Calculated properties

r2SCAN ΔSCF on r2SCAN+rVV10 geometries run on Ru(0001)-(2×2) with 0.25 ML of O in hcp sites, O atom (in C12H9Co2O6; bonded to C; O-C 1.18 Å) of reacted dicobalt hexacarbonyl tert-butylacetylene (split into C12H9Co2O6 (on O and Ru) and H (on Ru)), coverage 0.57 per nm² (remark: not checked against measurements; other products may be lower) finished: ΔEB(O 1s) + Φ(adsorbate-free surface), relative to gaseous Co2(CO)6(HC≡CtBu), O bonded to C = -3.21 eV, initial-state part of the O 1s shift (relative to O bonded to C in gaseous CCTBA, after adding the adsorbate-free surface's work function) = -0.52 eV, final-state (screening) part of the O 1s shift (relative to O bonded to C in gaseous CCTBA, after adding the adsorbate-free surface's work function) = -2.69 eV
RPBE//rev-vdW-DF2 run on Mo((CH3)3CN)2(N(CH3)2)2 adsorbed on Mo(321) precovered with 9.0 NH per nm², 1.67 nm² cell (remark: the same calculation in rev-vdW-DF2 missed its lab check on clean surfaces; the layer rearranges into a higher form than its reference, and a lower one may exist; it may split as it lands; an adsorbed state may be short-lived; the search may have missed a lower arrangement of the layer) finished: E_ads − E_ads(clean surface), positive if weaker = 1.60 eV
r2SCAN+rVV10 run on one Y atom on a free-standing trigonal-prismatic (1H) MoTe₂ monolayer missing one Te atom from its upper face, where it lands from below (remark: this method missed its lab check) finished: height above the mid-plane of the sheet = -3.67 Å
r2SCAN run on a-In₂O₃, In atom (bonded to 6 O; 2.86 Å from the defect) at an O vacancy holding two H (charge +2; as one H on metal and a hydroxyl; the missing O was bonded to 3 In; nearest metals In at 2.2 Å, In at 2.3 Å, In at 2.4 Å, In at 3.2 Å and In at 3.2 Å) (remark: not checked against measurements; a learned potential made the glass; without the cell's charged background, about 0.2 eV higher per unit of positive charge; with the core hole its sign may differ) finished: initial-state In 1s binding energy relative to the average for indium in the defect-free film = 0.19 eV, initial-state contribution to the In 1s binding energy shift, referenced to the same atom with no defect present = 0.13 eV
TASK on r2SCAN+rVV10 geometries run on chlorine-doped 2H-WSe₂ (P63/mmc) at a doping level of 6.7×10²⁰ atoms/cm³ (2.08% Se-site substitution), bulk layered crystal, periodic array of neutral dopants, at the undoped r2SCAN+rVV10 lattice, no spin-orbit coupling (remark: not checked against measurements) finished: conduction valley energy at k = K + 0.25(H − K) relative to the CBM in the undoped host = 0.096 eV, doping-induced change in the separation from the CB minimum of the conduction valley at 0.25 of the way from K to H = 0.079 eV, valence-band maximum minus the K valence-valley energy, undoped host = 0.222 eV, doping-induced change in the K valence valley depth beneath the valence band top = -0.003 eV
r2SCAN run on a-GaZnO (Ga:Zn = 2:1), O atom (bonded to 2 Ga and 1 Zn; 2.58 Å from the defect) at an O vacancy with one H 2.6 Å away (charge -1; as H on metal; the missing O was bonded to 3 Ga; the metals nearest to the vacant site are Ga at 1.4 Å, Ga at 1.6 Å, Ga at 2.2 Å, Ga at 3.4 Å and Zn at 3.4 Å) (remark: such values missed their lab check; a learned potential made the glass; metals trap two of the electrons) finished: ¹⁷O quadrupolar coupling constant C_Q = 5.83 MHz, electric field gradient asymmetry parameter = 0.37
binary-encounter-Bethe (BEB) theory on G0W0 levels//ωB97X-D3(BJ) run on gaseous WI2, name: tungsten diiodide (remark: not checked against measurements) finished: peak value of the total electron ionisation cross-section Q_ion = 17.5 Å², electron kinetic energy at the ionisation cross-section peak (E_peak) = 54 eV
PBEsol run on α-cristobalite SiO₂(101) with a single-silanol density of 4.9 nm⁻², band of the O-H stretch of weakly hydrogen-bonded OH bonded to Si (the lower in wavenumber of 2 such; one mode per cell) at the reacting site before the step O-H* + SiH3(NiPr2) → O-SiH3* + HNiPr2, 1.6 nm² cell (remark: not checked against measurements; rough, from few k-points) finished: in-plane infrared intensity Ix + Iy per cell = 540 km/mol
r2SCAN run on F on O's site in amorphous In-Ga-Zn oxide (In:Ga:Zn = 1:1:4), at an O site originally bonded to Zn at 1.99 Å, Zn at 2.03 Å, Zn at 2.04 Å, Zn at 2.09 Å (remark: a learned potential made the glass; not checked against measurements; one site in one model) finished: Fermi level, counted upwards from the conduction band minimum, at which the ion takes two electrons and parts into a neutral O vacancy and a distant ion (charge +1) = 0.97 eV
r2SCAN+rVV10 run on monoclinic (P21/c) Hf0.5Zr0.5O2 with Y on 12.5% of the cation sites and compensating vacancies on 3.12% of the O sites, clamped to the polar phase's (001) plane at 0% biaxial strain, in its own lowest orientation, one quasi-random Hf14Zr14Y4O62 cell (remark: not checked against measurements) finished: energy above the polar Pca2_1 film = -7.7 meV per formula unit
r2SCAN run on cubic Sc₂O₃ (No. 206), nitrogen substituting for oxygen paired with fluorine substituting for oxygen, charge 0 finished: q_Bader(Sc) averaged over 2 atoms 1.7 Å from the defect center = 2.02 e, Bader charge of one O atom 2.6 Å from the defect center = -1.39 e, Bader charge of one O atom 2.7 Å from the defect center = -1.39 e, Bader charge of one O atom 2.8 Å from the defect center = -1.39 e, Bader charge of one O atom 2.9 Å from the defect center = -1.38 e, Bader charge of one Sc atom 2.9 Å from the defect center = 2.08 e
r2SCAN run on a-GaZnO (Ga:Zn = 1:1), O atom (bonded to 2 Ga and 1 Zn; 2.69 Å from the defect) at an O vacancy (charge +2; the missing O was bonded to 2 Ga and 1 Zn; nearest metals Ga at 1.9 Å, Zn at 2.0 Å, Ga at 2.7 Å, Ga at 3.3 Å and Zn at 3.4 Å) (remark: such values missed their lab check; a learned potential made the glass) finished: ¹⁷O quadrupolar coupling constant C_Q = -5.35 MHz, electric field gradient asymmetry parameter = 0.78
HISS run on an O vacancy near the interface of SiO2 on Si(111), 2.4 Å into the amorphous SiO2 from interface 1, at a site bonded to 2 Si (remark: one site in one model; one charge is only metastable; its rebonding leaves an atom further out short of a bond; the same calculation in HSE06 missed its lab check) finished: thermodynamic transition level ε(+2/0) relative to the Si valence band maximum = -0.17 eV
transition-state theory on r2SCAN+rVV10 run on clean ZrN(100), etch step CH3F(g) → CH3 (on 1 Zr) + F (on 1 Zr) (CH3F breaking its C-F bond), 1.36 nm² cell (remark: not checked against measurements) finished: log10(rate/s⁻¹) per free site, from the gas at 1 Torr and 250 °C = 4.5, log10(rate/s⁻¹) per free site, from the gas at 1 Torr and 600 °C = 4.3, log10 of the rate constant (s⁻¹) from the adsorbed state at 25 °C = 7.2, log10 of the rate constant (s⁻¹) from the adsorbed state at 250 °C = 9.8, log10 of the rate constant (s⁻¹) from the adsorbed state at 600 °C = 11.3
harmonic transition-state theory on RPBE//rev-vdW-DF2 run on the reaction HI* → H* + I* on Al/Cu-terminated η2-CuAl(001) (axes b < c < a) (remark: the saddle is mainly another motion than the bond's breaking) finished: log₁₀ of the forward rate constant kf (s⁻¹) at 200 °C = 12.1, log₁₀ of the forward rate constant kf (s⁻¹) at 300 °C = 12.2, log₁₀ of the forward rate constant kf (s⁻¹) at 400 °C = 12.2, log10 of the reverse rate constant in s⁻¹ at 300 °C, per site at unit coverages = -1.9, log10 of the reaction probability per incident gas molecule at 300 °C = -2.8
r2SCAN run on 2H-WSe₂, phosphorus substituting for selenium, net spin 1 μB at charge 0 and 0 μB at charge -1 (remark: depends on the cell's size) finished: ΔQ (0/-1) = 0.73 amu^½ Å, largest atomic displacement between the 0 and -1 charge states = 0.03 Å
HISS run on wurtzite AlN (No. 186), missing nitrogen atom paired with germanium substituting for aluminum, net spin 0 μB at charge +2 and 1 μB at charge +1 (remark: such values missed their lab check) finished: vertical luminescence energy for conduction-band electron capture, initial defect charge +2 = 1.91 eV, vertical optical transition energy for electron ionization at q = +1 = 4.05 eV, vertical PL energy, valence band hole captured by the defect at q = +1 = 2.57 eV, vertical photoionisation energy for hole release from charge state +2 = 4.71 eV
optB86b-vdW run on parallel bilayer of GaSe-type AlSe in AbbA BccB stacking, sites lettered from the bottom, anions in capitals (remark: not checked against measurements) finished: valence band edge referenced to the upper vacuum level = -5.755 eV, E_CBM w.r.t. the vacuum above the top surface = -4.077 eV
ωB97M-V/SMD//B3LYP-D4 run on second transition state in the aqueous oxidation of the Ge-Si bond of Ge(SiH3)2(OH)-SiH3 (a cluster model of SiGe) by H2O2 with HCl, 3 further explicit waters, etchant at 1 mol/L, its parts already together, multistep oxidation; at this point: Ge-Si breaks finished: Wiberg bond index of the Ge–Si bond to the leaving group = 0.60, intrinsic atomic orbital partial charge on the central germanium atom = 0.08 e, intrinsic atomic orbital (IAO) charge of the departing silicon = 0.78 e
PBEsol ΔSCF on r2SCAN geometries run on corundum (Al₂O₃), yttrium substituting for aluminum paired with hafnium substituting for aluminum, charge -1, atom: O with 2 Al at 1.80 to 2.02 Å, 1 Hf at 2.05 Å and 1 Y at 2.09 Å, 2.0 Å from the defect (remark: such values missed their lab check) finished: O 1s core-level binding energy shift from the defect-free crystal = -1.04 eV
r2SCAN+rVV10 run on amorphous InGaZnO4 with 6.9 OH per nm², band of the bend of CH bonded to two C and O (mixed with the umbrella of CH3 bonded to C; 2 modes per cell) at the reacting site before the step O-AlMe(OiPr)* + H2O → O-Al(OH)(OiPr)* + CH4 (earlier: AlMe2(OiPr) monomer binds at O-H and loses Me as CH4), 1.2 nm² cell (remark: such values missed their lab check in r2SCAN+rVV10; one small patch, and a learned potential made the glass) finished: intensity-weighted band center in the harmonic approximation = 1374 cm^-1, ν̃_harm with H replaced by ²H = 1063 cm^-1
ωB97M-V/SMD//B3LYP-D4 run on aqueous-phase hydrolysis of the Y-O linkage by water in the Y(OH)F(H₂O)-OY(OH)₂(H₂O) cluster representing Y₂O₃, 3 further explicit waters, in pure water, hydrolysis (remark: this method missed its lab check; includes the metal's uptake of water; the metal may hold too few waters; forms with a further bridge, which can be much lower, were left out) finished: electronic activation energy ΔE‡ for breaking the Y–O bond, referenced to infinitely separated reactants = -110.6 kJ/mol
HSE06 at r2SCAN's lattice run on ferroelectric orthorhombic HfO₂, hydrogen at an interstitial site paired with yttrium substituting for hafnium, charge -2, C1 symmetry, local vibrational mode: the 3rd highest of 3 finished: harmonic frequency calculated in the 96-atom host supercell with one k-point = 1135 cm^-1
r2SCAN run on HfB₂ (No. 191), sodium at an interstitial site (remark: not checked against measurements; may not be converged with the cell's size) finished: heat of solution of Na from bulk sodium = 12.58 eV
TASK on r2SCAN+rVV10 geometries run on parallel-plate capacitor of wurtzite-type Al₀.₈₆B₀.₁₄N(0001) with both Ta(111) plates grounded, 8 cation planes thick, ordered alloy with zigzag chains of the rarer cation, bcc Ta strained to fit the film, single domain (remark: the same calculation in r2SCAN+rVV10 missed its lab check; an electrode reconstructed; an interface reacted; includes any change in the interface's bonding) finished: n-type Schottky barrier for P away from the electrode relative to P toward it = 0.37 eV
LDA run on polar Pca2₁ HfO₂ containing Nd on 6.25% of cation sites together with compensating O-site vacancies on 1.56% of O sites, clamped to the polar phase's (111) plane at -2% biaxial strain, in its own lowest orientation, one quasi-random Hf30Nd2O63 cell (remark: not checked against measurements) finished: shortest cell edge in the pseudocubic setting = 4.986 Å, intermediate pseudocubic lattice parameter = 5.018 Å, longest cell edge in the pseudocubic setting = 5.160 Å
HISS run on B1 MgO, rhenium substituting for magnesium, net spin 2 μB at charge +3 and 3 μB at charge +2 (remark: such values missed their lab check) finished: free-to-bound emission linewidth at 0 K (electron capture in charge state +3) = 0.78 eV
PBEsol run on indium-doped, cation-deficient ZnO, hexagonal BN-like polymorph with planarity enforced, 12.5% dopant and 6.25% compensating vacancies on cation sites, stress-free, one quasi-random Zn39In6O48 cell (remark: the same calculation in HSE06 missed its lab check) finished: calculated VBM–CBM gap (counting any defect levels) = 0.8 eV
ωB97M-V/SMD//B3LYP-D4 with no outer waters run on [Ge(C₄H₃O₅)(OH)₃]2- (solvent: water), trigonal bipyramidal, singlet, ligand bound by 1 alcohol O and 1 carboxyl O; ligand, in any protonation state: L-malate finished: intrinsic atomic orbital partial charge on germanium = 1.71 e, intrinsic atomic orbital charge on the L-malate ligand = -2.15 e, mean IAO fragment charge per hydroxido ligand = -0.52 e, max q_IAO(H) = 0.402 e
RPBE on r2SCAN geometries run on PtAl2 (Fm-3m), Sb on Pt's site (remark: not checked against measurements) finished: defect formation energy of dissolved Sb, chemical potentials fixed by bulk Sb and bulk Pt = 2.45 eV
r2SCAN on PBEsol geometries run on CuAl₂ (No. 140), randomly distributed substitutional Sb on Al sites, 11.9 per 100 lattice sites, or 18% of the Al sites (remark: not fully relaxed) finished: approximate relative contribution of copper to the PDOS at EF = 49 %, approximate relative contribution of aluminum to the PDOS at EF = 34 %, approximate relative contribution of antimony to the PDOS at EF = 17 %
PBEsol on HSE06 geometries run on h-BN (No. 194), hydrogen at an interstitial site paired with carbon substituting for boron, at the measured lattice, charge +1, spin 1/2, about C3v symmetry, nucleus: B with 3 N at 1.44 to 1.47 Å, 2.37 Å from the atom with the most spin, mean of 3 alike (remark: this charge is never the stable one) finished: isotropic ¹¹B hyperfine coupling constant = -2.12 MHz, ¹¹B anisotropic hyperfine constant b (A∥ = a + 2b) = 0.68 MHz, nuclear quadrupole coupling constant of ¹¹B = 3.42 MHz, Voronoi spin population of the atom = 0.004 electrons